formula, symmetry, system, theory, remark, result
zinc-blende GaP, F-43m, "Cl on P's site, neutral, Cl relaxed off the site, 1e20 defects/cm³", PBEsol (partly with r2SCAN force constants) + T-matrix and Boltzmann transport, "the same calculation in r2SCAN missed its lab check; rough, as an atom is too loosely held to be harmonic", lattice thermal conductivity at 300 K (free paths limited by boundaries to 20 nm) 5.20 W/(m K); lattice thermal conductivity at 300 K (free paths limited by boundaries to 100 nm) 8.93 W/(m K); lattice thermal conductivity at 300 K (free paths limited by boundaries to 1000 nm) 13.2 W/(m K)
3C-carborundum, F-43m, "C-site vanadium, charge state +1, 2 unpaired electrons, off-site V resembling a vacancy-interstitial pair, free-carrier scattering neglected, defect concentration 1 × 10²⁰ cm⁻³", PBEsol (partly with r2SCAN force constants) + T-matrix and Boltzmann transport, the same calculation in r2SCAN missed its lab check on dopants that give free carriers; the defect's scattering is probably a little low; leaves out scattering by the defect's spin or reorientation; may not be converged in the phonon mesh; sensitive to a small gap between the defect's levels, lattice thermal conductivity at 300 K (with only the defect's force-constant change) 157 W/(m K)